## Ti$_4$C$_3$N in Pm$\bar{3}$m, #221
r2SCAN meta-GGA results
electron-phonon coupling strength λ: 0.356
electronic mean free path at room temperature: 9.960 nm